Simulation summary

A15 Ti3Ir in Pm-3n was studied in r2SCAN+SOC, where its formation enthalpy equals -0.63 eV/atom.
Within DFT-r2SCAN, Zr2GaC in R3m (remark: doubtful) is found to have an electron-phonon resistivity at 300 K of 34.3 μΩ-cm.
GdCuO2 in P63/mmc (-3% biaxial strain in the (0001) plane, other dimensions held) was studied in DFT-PBEsol, where its largest single-site spin moment (m_max) equals 6.824 μB and its avg. in-plane stress (+ = tension) equals -8.481 GPa.
TiFeCoSi in F-43m was studied in DFT-r2SCAN (remark: without LO-TO splitting), where its top zone-centre optical mode equals 338 cm-1.